{"compound": "Ba3CaH7", "space_group": "Cmcm, No. 63", "method": "derived from the RPA on the volume (on r2SCAN's orbitals)", "mass density ρ within the random phase approximation (RPA) [g/cm3]": 3.44}